r2SCAN+rVV10 run on unsupported 6-cation-layer (100) slab cleaved from ferroelectric o-ZrO₂ (Pca21), polar axis c, with 1 H2O taken up on each face per 26 Å² cell (remark: this method missed its lab check; the bare film is only metastable) finished: adsorption energy per H₂O relative to the bare film (negative if favorable) = -1.999 eV
r2SCAN on r2SCAN+rVV10 geometries run on a free-standing (101) film of 5 cation layers cut from tetragonal (P42/nmc) HfO2, indexed on a 3.6 × 3.6 × 5.2 Å cell, with 1 × (O replaced by 2 Cl) on each face per 45 Å² cell (remark: not checked against measurements; the bare film is only metastable) finished: reaction energy ΔE_r of the pristine film with HCl, releasing H₂O, per O replaced by 2 Cl (negative if favourable) = -2.089 eV
LDA on r2SCAN+rVV10 geometries run on free-standing Hf₀.₅Zr₀.₅O₂ slab (parent phase: tetragonal P42/nmc, orientation: (101), cation layers: 5), indexed on a 3.6 × 3.6 × 5.2 Å cell, Hf and Zr in alternate planes, with 1 NH3 taken up on each face per 45 Å² cell (remark: not checked against measurements; the bare film is only metastable; it may have no barrier to the lower form; only metastable) finished: adsorption energy per NH₃ relative to the bare film (negative if favorable) = -1.613 eV
r2SCAN on r2SCAN+rVV10 geometries run on free-standing θ-Al₂O₃(001) slab (C2/m) with 6 cation layers, indexed on a 11.8 × 2.9 × 5.6 Å cell, 2×1 cell, with 3 HF taken up on each face per 34 Å² cell (remark: not checked against measurements) finished: adsorption energy per HF relative to the bare film (negative if favorable) = -2.261 eV
PBEsol on r2SCAN+rVV10 geometries run on unsupported w-ZnO(0001) film (P6_3mc, 6 cation layers), 2×2 cell, with 4 × (F⁻ added on the positive face and H⁺ added on the negative face) per 36 Å² cell (remark: not checked against measurements; the relaxation didn't fully converge; unsure, as the film's gap is nearly or fully closed in r2SCAN+rVV10; without spin, though a triplet is lower in r2SCAN+rVV10; includes the effect of the field from its faces' net charge; the bare film is only metastable) finished: E(products) − E(reactants) per pair of charges put on the faces when the bare slab takes up HF = -0.860 eV